DFT results

[r2SCAN on r2SCAN+rVV10 geometries] a free-standing (101) film of 6 cation layers cut from tetragonal (P42/nmc) ZrO2, indexed on a 3.6 × 3.6 × 5.2 Å cell, bare, doped with 1 Ce for Zr per 45 Å² cell, dopants in the second cation layer (remark: not checked against measurements): dopant solution energy per Ce atom, fluorite CeO2 consumed and monoclinic ZrO2 released = 0.316 eV per Ce, ΔE_vac(doped) − ΔE_vac(undoped) with ΔE_vac taken as dopant-side face minus far face = 0.01 eV
[r2SCAN+rVV10] substrate-free TiO2 film (tetragonal rutile, P42/mnm) with (110) orientation and 6 layers of cations, p(2×1), clean surfaces, 1 Ce on Ti sites per 38 Å², dopants in the top cation layer (remark: not checked against measurements): solution energy (taking up fluorite CeO2 and giving off rutile TiO2) = 1.389 eV per Ce, ΔE_vac(doped) − ΔE_vac(undoped) with ΔE_vac taken as dopant-side face minus far face = -1.77 eV